NiWB2O7 [P1] by r2SCAN+U → calculated density 6.11 g/cc, signed distance to the hull of all other phases (positive above) 75 meV atom⁻¹
Co4GaY [Cmmm, No. 65] by revTPSS → calculated density 7.85 g/cc, N(EF) 1.05 per eV per atom
CHfPTa [P6_3mc, No. 186] by DFT-r2SCAN → calculated density 11.79 g/cc, signed distance to the hull of all other phases (positive above) 4 meV atom⁻¹, cohesive energy 7.41 eV per atom, N(EF) 0.14 per eV per atom
BaCu2Sb4 [Fddd, No. 70] by r2SCAN+rVV10 → calculated density 6.25 g/cc, signed distance to the hull of all other phases (positive above) 98 meV atom⁻¹, cohesive energy 3.40 eV per atom, N(EF) 0.29 per eV per atom
HfO6Pb2Ti [P2_1/c, No. 14] by DFT-r2SCAN → calculated density 9.27 g/cc, signed distance to the hull of all other phases (positive above) 30 meV atom⁻¹, cohesive energy 6.01 eV per atom
HoLiMgN4W [Pc, No. 7] by DFT-PBEsol → calculated density 6.84 g/cc, signed distance to the hull of all other phases (positive above) 61 meV atom⁻¹
Y8CoAl7W8O48 [P1] by r2SCAN+rVV10 → calculated density 6.76 g/cc, signed distance to the hull of all other phases (positive above) -13 meV atom⁻¹, cohesive energy 6.85 eV per atom
C54 NbSi2 by DFT-r2SCAN → calculated density 5.62 g/cc, signed distance to the hull of all other phases (positive above) 25 meV atom⁻¹, cohesive energy 5.77 eV per atom, N(EF) 0.26 per eV per atom; vs measured: NbSi2 (hexagonal, P6222): density 5.5 g/cm³
F5O7Ta4 [C2/m, No. 12] by DFT-r2SCAN → calculated density 6.29 g/cc, signed distance to the hull of all other phases (positive above) 12 meV atom⁻¹, cohesive energy 6.76 eV per atom, N(EF) 0.25 per eV per atom
Cl2SSc2 [P-3m1, No. 164] by DFT-r2SCAN → calculated density 2.99 g/cc, signed distance to the hull of all other phases (positive above) -13 meV atom⁻¹, cohesive energy 4.94 eV per atom, N(EF) 0.41 per eV per atom
GaH5Mg2O6Se2W [Pm, No. 6] by r2SCAN+rVV10 → calculated density 5.13 g/cc, signed distance to the hull of all other phases (positive above) 54 meV atom⁻¹, cohesive energy 4.49 eV per atom
ZnTiN2 [I-42d] by DFT-r2SCAN → calculated density 4.91 g/cc, signed distance to the hull of all other phases (positive above) 11 meV atom⁻¹, cohesive energy 4.99 eV per atom